DFT results

La2SrTe2F4 (space group I4/mmm); PBEsol (remark: doubtful); low-frequency dielectric constant 16.5
NiPd7B4 (space group Cm), -0.8% uniaxial strain along [001]; r²SCAN; maximum first-shell Ni–neighbour separation r_max 2.004 angstrom; average transverse strain 0.282 %
InB3P3As (space group Cm), under an applied pressure of 2 GPa; HSE06; calculated smallest direct gap 0.878 eV
cubic MnKCl3, -1% (111) biaxial strain; r²SCAN; largest on-site spin moment 4.472 μB; ΔE vs. the undeformed cell 1.008 meV atom⁻¹; avg. in-plane stress (+ = tension) -0.657 GPa [measured: unstrained MnKCl3 (orthorhombic, Pnma): ordered moment = 3.78 μB (for Mn, 1.4 K)]